Calculated properties

C_i near the interface of nitrided SiO2 with polar-face 4H-SiC (1.8 Å into the amorphous SiO2 from interface 1, the Si face, (0001), of 4H-SiC against nitrided SiO2, bonded to 1 C + 1 H at charge +2, bonded to 1 C + 2 Si at charge -2) was studied in hybrid DFT (HSE06) (remark: one site in one model), where its net spin moment (charge state -1) equals 1 μB, its length of the C atom's shortest bond, to C (charge state -1) equals 1.352 Å, its intrinsic atomic orbital (IAO) charge of the C atom (charge state -1) equals -0.55 e and its largest Hirshfeld spin of one atom, on Si (charge state -1) equals 0.58 μB.